DFT results

* rhombohedral MgO₆PtSr₃ [R3̄c], nitrogen on the oxygen site: r²SCAN with HSE06 band edges FWHM at 300 K of the luminescence from electron capture by a centre of charge 0 0.55 eV
* orthorhombic Li₄GeO₄ (lithium orthogermanate) [Cmcm], europium on the lithium site, at (x, y, z) = (0.15, 0.27, 0.25), Wyckoff 8g: r²SCAN with HSE06 band edges FWHM at 300 K of the luminescence from electron capture by a centre of charge +2 0.66 eV